First-principles data

According to PBEsol, K4Ag2SbAs (Amm2) (remark: doubtful: it includes the strain energy of another functional's geometry) has an energy of mixing from K2AgAs and K2AgSb in the Cmcm structure of 2.994 meV/atom.